First-principles data

formula, symmetry, case, theory, remark, result
"one Nb atom on free-standing monolayer 1H-WS2 with two S vacancies, one in each face and as close as they can be", -, -, RPBE on r2SCAN+rVV10 geometries, not checked against measurements, barrier to pass through the sheet from where it lands 4.46 eV
amorphous InGaZnO4, -, "In atom (with a share of the trapped electrons; neighbours O at 2.17, 2.22 and 2.23 Å; nearest metal Zn at 2.58 Å; 1.42 Å from the defect) at an O vacancy holding one H (charge -1; as H on metal; the missing O was bonded to 1 In and 3 Zn; nearest metals In at 1.4 Å, Zn at 2.2 Å, Zn at 2.4 Å, Zn at 3.0 Å and In at 3.2 Å)", LAK on r2SCAN geometries, "such values missed their lab check, which had only other elements; a learned potential made the glass; metals trap two of the electrons, and in HSE06 such forms are almost never as stable as charge +1; includes a lasting rearrangement of the glass", quadrupole coupling C_Q of ¹¹⁵In -299 MHz; field-gradient asymmetry η 0.42
"Si(001)-(2×1):H with one P atom in the nearest like top-layer position not directly bonded to the reaction site, which is itself not part of the H coverage", -, "reaction Cl* + H* → HCl(g) (recombinative desorption) at the two atoms of one dimer (Si-Cl and Si-H), no H on P, 2.36 nm² surface cell", r2SCAN+rVV10, a bare dimer is flat rather than buckled in some state, zero-point correction to the reaction energy (to the separated products) -0.08 eV
elementary step CH2C* + O* → CHC* + OH* on Mo(111), -, -, optB88-vdW//rev-vdW-DF2, the same calculation in rev-vdW-DF2 missed its lab check, activation barrier from the separately adsorbed reactants 1.02 eV
the gas-phase ion-pair formation e⁻ + CHClI2 → CHI2⁺ + Cl⁻ + e⁻, -, -, PBE0-D3(BJ)//ωB97X-D3(BJ), not checked against measurements, thermochemical threshold energy at 0 K 7.35 eV
CH4/Ru(10-15), -, -, rev-vdW-DF2, this method missed its lab check on binding energies, harmonic free energy of adsorption at 10 Pa (200 °C) 0.61 eV; harmonic free energy of adsorption at 10 Pa (300 °C) 0.80 eV; harmonic free energy of adsorption at 10 Pa (400 °C) 0.98 eV
bixbyite diindium trioxide, Ia-3, "Vac_{In}–Ti_{In}, charge -1, spin 1/2, on the In site with 6 O at a mean 2.18 Å and the In site with 6 O at a mean 2.19 Å, about C1 symmetry, nucleus: In with 6 O at 2.10 to 2.27 Å, 2.27 Å from the atom with the most spin", DD-PBE0 on HSE06 geometries, this charge is never the stable one; the isotropic part lacks core polarization, isotropic ¹¹⁵In hyperfine coupling a -118 MHz; axial ¹¹⁵In hyperfine coupling b (A∥ = a + 2b) -1.30 MHz
complex of Re_Mo and a nearby H adatom in unsupported monolayer 2H-MoSe2, -, -, r2SCAN+rVV10, the carrier is lower when delocalised; the same atoms are lower as another defect; such values missed their lab check, transition level above valence band (0/-1) 2.05 eV; transition level below conduction band (0/-1) -0.48 eV; transition level relative to the vacuum level (0/-1) -3.53 eV
"Me2O adsorbed on hydroxylated α-Al2O3(0001), with 15.3 bridging OH per nm²", -, associative (non-dissociative) adsorption at 0.73 nm⁻², r2SCAN+rVV10, -, deformation energy of the surface 0.04 eV; deformation energy of the adsorbate 0.01 eV; interaction energy of the deformed adsorbate and surface -0.57 eV; nonlocal dispersion term of the adsorption energy -0.20 eV
Ni(CH2CHCH) adsorbed on Si-terminated NiSi2(111), -, -, rev-vdW-DF2, -, net Bader charge on the adsorbate -1.52 e; work function change on adsorption (one adsorbate per 1.15 nm²) -0.34 eV; highest harmonic wavenumber of the adsorbate 3014 cm-1
amorphous SiO2 surface with an OH density of 4.1 nm⁻², -, "reaction [C5H13O2Si]* + Ru(tmm)(CO)3 → [C5H13O2Si]Ru(tmm)(CO)2* + CO (Ru(tmm)(CO)3 = tricarbonyl(trimethylenemethane)ruthenium) at a full inhibitor layer of trimethoxy(propyl)silane (bound by Si(nPr)(OMe)3 + H* → SiC5H13O2* + CH4O; 2.8 per nm²), less one molecule per cell,, 1.45 nm² supercell", ωB97M-V//r2SCAN+rVV10, not checked against measurements; an unconfirmed saddle; one patch of a glass that a learned potential made; the slab has a lower form, transition-state energy (relative to the separated reactants) 1.15 eV; activation barrier (from the adsorbed state) 2.03 eV
polar orthorhombic Hf0.5Zr0.5O2 (space group Pca2_1) with 3.12% of the cations replaced by Gd and 3.12% by Ta, -, "at zero stress, single quasirandom Hf15Zr15GdTaO64 supercell without domain walls, tensor axes: 1 long axis, 3 along P (P = 0 in fluorite)", r2SCAN+rVV10, not checked against measurements, elastic constant C44 92 GPa; elastic constant C55 92 GPa; elastic constant C66 132 GPa
"aqueous Si(OH)3-OSi(OSiH3)3 + HF reaction (Si–O cleavage, SiO2 cluster model)", -, "with 3 extra explicit water molecules and 1 M etchant, via an associative route", ωB97M-V/C-PCM//B3LYP-D4, this method missed its lab check, "Gibbs energy barrier at 25 °C (largest rise from the reactants or any minimum reached first) 66.2 kJ/mol; log10 of the Eyring rate per bond in s⁻¹ (25 °C, 1 mol/L of etchant) 1.2"
amorphous In-Ga-Zn oxide (In:Ga:Zn = 3:1:2), -, "In atom (with a share of the trapped electrons; neighbours O at 2.12, 2.15, 2.27 and 2.39 Å; nearest metal In at 2.96 Å; 1.67 Å from the defect) at an O vacancy (charge 0; the missing O was bonded to 2 In and 1 Ga; nearest metals In at 1.7 Å, In at 1.9 Å, Ga at 2.3 Å, In at 3.3 Å and In at 3.7 Å)", r2SCAN, not checked against measurements; a learned potential made the glass; it may ionize in a larger cell; with the core hole its sign may differ, initial-state In 1s binding-energy shift (relative to its element's mean in the defect-free film) -0.01 eV; initial-state In 1s binding-energy shift (relative to the same atom without the defect) 0.23 eV
the reaction Co(tmeda)Cl* → Co(tmeda)* + Cl* on Si-terminated CoSi2(111), -, tmeda: tetramethylethylenediamine, harmonic transition-state theory on RPBE//rev-vdW-DF2, no saddle was found on the path, "log10 of the forward rate constant in s⁻¹ (200 °C) 11.7; log10 of the forward rate constant in s⁻¹ (300 °C) 12.1; log10 of the forward rate constant in s⁻¹ (400 °C) 12.3; log10 of the backward rate constant in s⁻¹ (300 °C, per site at unit coverages) 7.9"
gaseous Ru(EtCp)Et⁺, -, cation of: ethyl(ethylcyclopentadienyl)ruthenium, ωB97M-V//ωB97X-D3(BJ), -, ground-state spin multiplicity 2